First-principles data

formula  system  functional  remark  principal ⁶⁹Ga hyperfine value (smallest in size) [MHz]  principal ⁶⁹Ga hyperfine value (middle in size) [MHz]  principal ⁶⁹Ga hyperfine value (largest in size) [MHz]
wurtzite GaN  As-Zn pair (As_N–Zn_Ga), charge 0, spin 1/2, about Cs symmetry, nucleus: Ga with 4 N at 1.93 to 1.97 Å, 3.24 Å from the atom with the most spin  DFT-HSE06  the isotropic part lacks core polarization  -11.3  -12.6  -13.1